Lu4Rh7Ge6 [Im-3m, #229], geometry optimized at the r²SCAN level by HSE06 -> product ρλ of resistivity and mean free path (constant mean free path) 24.6 ×10⁻¹⁶ Ω m²